DFT results

crystal	space group	functional	remark	result	measured
Ag1 In1 Te2	P-4m2	HSE	-	calculated least direct gap 0.68 eV; density 5.81 g/cm³; energy above competing phases 11 meV/atom	Ag1 In1 Te2 (I-42d): smallest direct gap = 1.12 eV (300 K, absorption); Ag1 In1 Te2 (chalcopyrite, I-42d): density = 6.12 g/cm³ (X-ray)
PtCu2Au2	I4/mmm	r²SCAN	-	density 16.20 g/cm³; energy above competing phases -9 meV/atom; cohesive energy 4.17 eV/atom; states at Fermi level 0.32 per eV per atom	-
As1 Cs1 S2 Sc2	P-3m1	HSE	-	calculated band gap 0.8 eV	-
Ge1 H1 Mn1 Nd1	P4/nmm	r²SCAN	4f levels left out	calculated band gap 0.0 eV	-